Computed values

NbCo4Ni (space group F-43m), neutral Nb vacancy, 24-atom cell by HSE → density of states within about 0.4 eV of the Fermi energy 0.454 states/eV per atom, spin polarisation in the vicinity of the Fermi level -33.49 %, cell spin magnetic moment 30.66 μB, largest atomic spin magnetic moment 2.119 μB
ZrPtSi2 (space group P21/m), neutral Si vacancy (8-fold site), 32-atom cell by r²SCAN → density of states within about 0.4 eV of the Fermi energy 0.339 states/eV per atom
ScFe<sub>4</sub>Ga (space group F-43m, #216) by HSE → density of states within about 0.4 eV of the Fermi energy 0.372 states/eV per atom, spin polarisation in the vicinity of the Fermi level -15.88 %, largest atomic spin magnetic moment 2.982 μB
W<sub>7</sub>Mo<sub>5</sub> (space group Cmmm, #65), vanadium incorporated on the W sublattice (site 2 of 3), 1 in 14 by HSE → density of states within about 0.4 eV of the Fermi energy 0.390 states/eV per atom
La<sub>2</sub>ScZn<sub>3</sub>Ga<sub>4</sub> (space group C222, #21), Au incorporated on the Zn sublattice (4-fold site), 1 in 9 by r2SCAN+SOC → density of states within about 0.4 eV of the Fermi energy 0.396 states/eV per atom
CdSn<sub>3</sub>Se<sub>4</sub> (space group P4/mmm, #123), Ge incorporated on the Sn sublattice (site 2 of 2), 1 in 12 by AM05 (remark: doubtful: the cells may differ in a second way, such as a distortion that only some of them made, so their differences needn't come from the stated change) → density of states within about 0.4 eV of the Fermi energy 0.062 states/eV per atom
V5Ga2C3 (space group R-3m) by r2SCAN+SOC → density of states within about 0.4 eV of the Fermi energy 0.533 states/eV per atom
TaWS<sub>4</sub> (space group Pmmn, #59), neutral missing S atom (next to 2 Ta and 1 W), 24-atom cell by r2SCAN+D3(BJ) → density of states within about 0.4 eV of the Fermi energy 0.331 states/eV per atom
ZrNi<sub>2</sub>Al<sub>5</sub> (space group C2/m, #12), Sc incorporated on the Zr sublattice, 1 in 4 by r²SCAN → density of states within about 0.4 eV of the Fermi energy 0.313 states/eV per atom
RuO2 (space group P42/mnm) by r2SCAN-L → density of states within about 0.4 eV of the Fermi energy 0.662 states/eV per atom
orthorhombic tungsten diphosphide, Ag incorporated on the W sublattice, 12.5% Ag by HSE12s → density of states within about 0.4 eV of the Fermi energy 0.177 states/eV per atom
Ta2NbSb (space group P42/mmc), neutral Nb vacancy, 32-atom cell by r2SCAN+rVV10+SOC → density of states within about 0.4 eV of the Fermi energy 0.543 states/eV per atom
4Hb-tantalum diselenide (space group P6<sub>3</sub>/mmc, #194), Si incorporated on the Se sublattice (site 1 of 2), 1 in 24 by HSE → density of states within about 0.4 eV of the Fermi energy 0.432 states/eV per atom
Au7AgIn2Sb2 (space group C2/m), Bi substituting for Sb, 1 in 4 by GAM → density of states within about 0.4 eV of the Fermi energy 0.415 states/eV per atom
TaNbVC<sub>2</sub> (space group R3m, #160) by r2SCAN+SOC → density of states within about 0.4 eV of the Fermi energy 0.459 states/eV per atom
Ba<sub>2</sub>CuO<sub>4</sub> (space group I4/mmm, #139), neutral missing O atom (next to 1 Cu), 35-atom cell by HSE (remark: doubtful: the average over energy may be far from the value at the Fermi level itself, and can even change the other way) → density of states within about 0.4 eV of the Fermi energy 0.161 states/eV per atom
Ca<sub>4</sub>RhPd<sub>3</sub> (space group P4/mmm, #123), neutral missing Rh atom, 32-atom cell by HSE → density of states within about 0.4 eV of the Fermi energy 0.303 states/eV per atom
Ti<sub>4</sub>NiCu<sub>3</sub> (space group Pmm2, #25) by r²SCAN → density of states within about 0.4 eV of the Fermi energy 0.622 states/eV per atom
Co3Ni5 (space group P2/m), neutral Ni vacancy (site 3 of 3), 32-atom cell by r²SCAN → density of states within about 0.4 eV of the Fermi energy 0.948 states/eV per atom, spin polarisation in the vicinity of the Fermi level -70.92 %, cell spin magnetic moment 36.24 μB, largest atomic spin magnetic moment 2.082 μB
TiPdIn (space group P6<sub>3</sub>/mmc, #194), neutral Pd-on-Ti antisite, 36-atom cell by r2SCAN+SOC → density of states within about 0.4 eV of the Fermi energy 0.640 states/eV per atom
Ca<sub>2</sub>InBiN (space group P4/mmm, #123), neutral missing N atom, 30-atom cell by r²SCAN → density of states within about 0.4 eV of the Fermi energy 0.167 states/eV per atom
Zr<sub>7</sub>TaC<sub>4</sub>N<sub>4</sub> (space group Pm, #6) by HSE → density of states within about 0.4 eV of the Fermi energy 0.238 states/eV per atom
CaMg<sub>14</sub>Hf (space group P-6m2, #187), neutral missing Mg atom (next to 12 Mg), 32-atom cell by r2SCAN+SOC → density of states within about 0.4 eV of the Fermi energy 0.527 states/eV per atom
Hf<sub>3</sub>InN<sub>2</sub> (space group P6<sub>3</sub>/mmc, #194), Si incorporated on the In sublattice, 1 in 6 by GGA-PBEsol → density of states within about 0.4 eV of the Fermi energy 0.397 states/eV per atom
Y4C2Te (space group P21/m), neutral Te vacancy, 28-atom cell by vdW-DF2 → density of states within about 0.4 eV of the Fermi energy 0.601 states/eV per atom
BiAsSe (space group Pnma) by GGA-PBEsol → density of states within about 0.4 eV of the Fermi energy 0.132 states/eV per atom
Nb<sub>4</sub>SiC<sub>2</sub> (space group Cmcm, #63), neutral missing Nb atom (16-fold site), 42-atom cell by r²SCAN → density of states within about 0.4 eV of the Fermi energy 0.379 states/eV per atom
InCu3Au4Sn4 (space group C2/m) by HSE → density of states within about 0.4 eV of the Fermi energy 0.293 states/eV per atom
D019 Co3Pt (space group P63/mmc), neutral Pt vacancy, 24-atom cell by HSE (remark: doubtful: the run may have ended in a false, metastable or unconverged electronic or spin state) → density of states within about 0.4 eV of the Fermi energy 0.338 states/eV per atom, spin polarisation in the vicinity of the Fermi level -43.98 %, cell spin magnetic moment 38.57 μB, largest atomic spin magnetic moment 2.230 μB
RbSmC<sub>2</sub>O<sub>6</sub> (space group C2/c, #15) by GGA-PBEsol → density of states within about 0.4 eV of the Fermi energy 0.529 states/eV per atom, spin polarisation in the vicinity of the Fermi level 99.98 %, largest atomic spin magnetic moment 4.987 μB
Zn<sub>3</sub>GaO<sub>4</sub> (space group I-42m, #121), neutral missing Ga atom, 32-atom cell by HISS → density of states within about 0.4 eV of the Fermi energy 0.043 states/eV per atom
LaPdAl<sub>2</sub>Ge (space group C2, #5) by vdW-DF-C09 → density of states within about 0.4 eV of the Fermi energy 0.267 states/eV per atom